DFT results

r²SCAN+rVV10 predicts that the reaction O-H* + SiMe3(NMe2) → O-SiMe3* + HNMe2 (first ligand exchange) on dried amorphous SiO2, with strained, exposed Si and 1.4 free OH per nm² (1.45 nm² supercell) (remark: one patch of a glass that a learned potential made) has a length of the new Si-O bond in the product of 1.65 Å.